With PBEsol, we obtain for the (100) surface of SrNi2ZnF8 [Cmmm] (10.2 Å film) a net magnetic moment μ of 0.33 Bohr magnetons per atom.
With HSE06, we obtain for a (10-10) film of Ag5Al (about 9 Å thick ({11-20} on the underlying hexagonal axes), with Cu for the outermost Ag) a calculated E$_{gap}$ of 0.00 eV.
With BEEF-vdW, we obtain for the (100) face of Ir$_{8}$Cu [I4/mmm] (4.0 Å thick layer) (remark: doubtful: it includes the strain energy of another functional's geometry) a surface energy per unit area of 2.73 J/m².
Calculations on a neutral Se-on-Cu antisite in CuIn2S2Se2 [C2] (35-atom cell, from the pure elements) with PET-OMat-S (machine-learned potential) yield a defect formation energy of 0.98 eV.